TASK gives a V_O + H + F complex near the a-Al2O3/a-SiO2 interface (0.6 Å into the amorphous Al2O3 from interface 1) (remark: one site in one model; includes a wider rearrangement of the stack; the same calculation in HSE06 missed its lab check) a defect level (+2/0) above E_V of a-Al2O3 of 2.25 eV.